Calculated properties

| compound | space group | method | result |
|---|---|---|---|
| TiPdIn | Cmcm | DFT (r2SCAN) | Pd–In nearest-neighbor distance 2.74 Å; Ti–Pd nearest-neighbor distance 2.74 Å |
| Nb3O7F | Pnma | DFT (r2SCAN) | Nb–O nearest-neighbor distance 1.78 Å; Nb–F nearest-neighbor distance 2.17 Å |